* Hf1 Mg2 N4 Zr1(01-18) slab (space group R-3m, No. 166): DFT-r2SCAN surface energy σ 1.3 J/m^2
* Cd1 O6 Sr2 W1(011) slab (space group P2$_1$/c, No. 14): DFT-r2SCAN surface energy σ 1.1 J/m^2